ordered Mg0.75Hg0.25S [Cmmm] was studied in AM05, where its V/N equals 18.7 Å^3/atom.
Cu2HgZrSe2Te2 [Fmm2] ((100) biaxial strain, ε = +1%) was studied in r2SCAN, where its V/N equals 27.5 Å^3/atom.
LiHgBr3 [C2/m] (+0.5% biaxial strain in the (001) plane) was studied in HSE06+D3(BJ), where its V/N equals 28.0 Å^3/atom.
Within PET-MAD-S 1.6 (machine-learned potential), CaWSe4 [I4_1/a] is found to have a V/N of 27.5 Å^3/atom.